At the rev-vdW-DF2 level, CuSnSi<sub>2</sub>O<sub>6</sub> (R-3) shows a DOS near E<sub>F</sub> (about ±0.4 eV) of 0.344 states/eV per atom.

According to PET-MAD-S 1.6 (machine-learned potential), ZrIrSb (P-62m) has a compression modulus of 165 GPa.

At the r2SCAN+rVV10 level, ScGa<sub>2</sub>YN<sub>4</sub> (Pmm2) (remark: doubtful: it includes the strain energy of another functional's geometry) shows a formation energy per atom of -1.14 eV per atom.

According to DD-r2SCANH, cinnabar (HgS) (P3<sub>2</sub>21) (1.5 GPa) has a theoretical E<sub>g</sub> of 2.24 eV. Measurements on HgS (red HgS, P3121) at ambient pressure find a band gap of 2.1 eV.

According to DFT-r2SCAN, AgAlSTe (I2<sub>1</sub>2<sub>1</sub>2<sub>1</sub>) (remark: doubtful: it includes the strain energy of another functional's geometry) has a formation energy per atom of -0.64 eV per atom.

According to DFT-r2SCAN, Ga<sub>2</sub>In<sub>2</sub>As<sub>3</sub>Sb (P3m1) has a cell volume per atom of 27.2 Å³/atom.

At the PET-OMat-S (machine-learned potential) level, RuPtCuAl<sub>3</sub> (Pmm2) shows a formation energy per atom of -0.09 eV per atom.

At the WC level, NpSi<sub>2</sub> (C2/c) shows a magnetization M of 0.00 μB/atom.